DFT results

Formula	Space group	Case	Method	Remark	Vacuum work function [eV]
barium lanthanum telluride BaLaTe2	R-3m	(11-20)-oriented surface, film thickness 11.6 Å	r²SCAN+rVV10	-	2.37
intermetallic Ag2CuAl2(10-11)	R-3m	film thickness 9.9 Å	DFT-HSE06	-	4.03
gadolinium copper germanide GdCuGe	P6_3/mmc	(11-20)-oriented surface, film thickness 4.2 Å	PBEsol+SOC	-	3.88
NiAgCu4Al2	R3m	(11-20) surface, 10.3 Å film	r²SCAN+rVV10	-	4.83
LaYIrGa	Amm2	(010) surface, 8.3 Å film	r²SCAN+SOC	-	2.77
PtAuGa2	-	(110) film, about 9 Å thick (on the ordered crystal's own axes), with Zn for the outermost Ga	DFT-HSE06	-	4.18
intermetallic Rh3Cu(11-20)	R-3m	film thickness 8.0 Å	DFT (LDA)	-	4.81
scandium copper selenide Sc2CuSe	Cmcm	(010)-oriented surface, film thickness 10.5 Å	HISS	-	3.46
intermetallic Sc2Zr2Ag(110)	I4/mmm	film thickness 6.7 Å	r²SCAN+D3(BJ)	-	3.32
vanadium tungsten silicide V2WSi2	P4/mbm	(100)-oriented surface, film thickness 12.9 Å	N12	-	4.41
lutetium tin chloride Lu2SnCl2	P-3m1	ultrathin sheet, thickness 1 layer	GAM	-	3.58
intermetallic Ag8Sn(001)	I4/mmm	film thickness 8.1 Å	HISS	doubtful	4.33
intermetallic HfRhNiSn(110)	F-43m	film thickness 9.0 Å	DFT-PBEsol	-	4.19
intermetallic Mg3IrAu2(110)	P4/mmm	film thickness 11.0 Å	r²SCAN+SOC	-	4.27
zirconium tungsten silicide Zr2WSi2	P4/mbm	(100)-oriented surface, film thickness 13.3 Å	DFT-HSE06	-	3.93
hafnium selenide Hf2Se	-	(0001)-cut slab, around 12 Å in thickness	DFT-PBEsol	-	4.29